First-principles data

Crystal, Space group, Case, Theory, Remark, Surface energy σ [J/m²]
Ag₄Cu, "C2/c, no. 15", "(001) face, 9.2 Å film", MS-PBEl, doubtful: it includes the strain energy of another functional's geometry, 0.86
Mg₂YPd₄Al, "R3̄m, no. 166", "(101̄0) face, 5.2 Å film", PET-OMAD-S (machine-learned potential), -, 1.29
CoPt₃, "I4/mmm, no. 139", "(100) face, 3.8 Å film", BEEF-vdW, doubtful: it includes the strain energy of another functional's geometry, 1.96
NbRhNi2, Pmmn, "(001) surface, 4.6 Å film", HSE, doubtful: it includes the strain energy of another functional's geometry, 2.77
MoSi2-type Au₂Al, -, "(100) face, 8.3 Å film", r2SCAN+SOC, -, 1.31
Sc₅ZrIn₄, "P4/mmm, no. 123", "(110) face, 9.3 Å film", optB88-vdW, doubtful: it includes the strain energy of another functional's geometry, 1.17
Ag₅Sn, "Cmmm, no. 65", "(010) face, 18.1 Å film", r²SCAN, -, 1.11
La₂AlSi, "P2₁/m, no. 11", "(100) face, 11.7 Å film", HSE, doubtful: it includes the strain energy of another functional's geometry, 1.15
Mg₂Sc₃Cu, "P4/mmm, no. 123", "(110) face, 4.6 Å film", r²SCAN, -, 1.14
YRuSi, "P4/nmm, no. 129", "(100) face, 10.4 Å film", r2SCAN+SOC, doubtful: it includes the strain energy of another functional's geometry, 1.81
In2PAs, Cm, "(010) surface, 6.3 Å film", SevenNet-l3i5 (machine-learned potential), -, 0.52
ScHf₄Rh₅, "P4/mmm, no. 123", "(110) face, 9.2 Å film", HISS, doubtful: it includes the strain energy of another functional's geometry, 1.45
Sc₃Cu, "Pnma, no. 62", "(010) face, 13.0 Å film", r2SCAN+D3(BJ)-ATM, -, 1.72
SrMgGe, "Pnma, no. 62", "(100) face, 15.5 Å film", HISS, doubtful: it includes the strain energy of another functional's geometry, 1.17
Ca3Zn2Ga, P4/mmm, "(110) surface, 10.2 Å film", LDA, doubtful: it includes the strain energy of another functional's geometry, 0.94
CuAsO4, I41md, "(110) surface, 4.5 Å film", GGA-PBEsol, -, 0.45
Au₃SnBi₃, "R3̄, no. 148", "(0001) face, 11.3 Å film", MACE-MPA-0 (machine-learned potential), -, 0.25
corundum-type V₂O₃, -, "(101̄1) face, 7.9 Å film", TM, doubtful: it includes the strain energy of another functional's geometry, 1.91
BaEr2NiO5, Immm, "(100) surface, 3.7 Å film", SevenNet-0 (machine-learned potential), -, 0.99
U₂CrN₃, "Immm, no. 71", "(010) face, 7.4 Å film", r²SCAN, doubtful: it includes the strain energy of another functional's geometry, 1.86
MgHfN₂, "R3̄m, no. 166", "(101̄0) face, 3.7 Å film", r²SCAN, doubtful: it includes the strain energy of another functional's geometry, 2.24
B2 UAs, -, "(110) face, 7.3 Å film", GGA-PBEsol, -, 1.19
TaNbCo₂, "P2₁/m, no. 11", "(010) face, 3.9 Å film", vdW-DF2, doubtful: it includes the strain energy of another functional's geometry, 2.18
LaInPo2, Amm2, "(010) surface, 8.9 Å film", HSE, -, 0.50